First-principles data

Within DFT-PBE, C2 Cr3 (Pnma) is found to have a density of states within about 0.4 eV of the Fermi level of 0.712 states/eV per atom.
A sheet of NbWS2Se2 (-1.5% biaxial strain in its plane) was studied in RPBE (remark: doubtful), where its work function equals 5.63 eV.
Cd1 S6 Zn5 (P3m1) was studied in DFT-PBEsol, where its hole mass (harmonic mean over directions) equals 0.539 m_e.
Within DFT-r2SCAN, RbC8 (Fddd) (-0.75% uniaxial strain along [010]) is found to have a volume of 13.3 Å³/atom.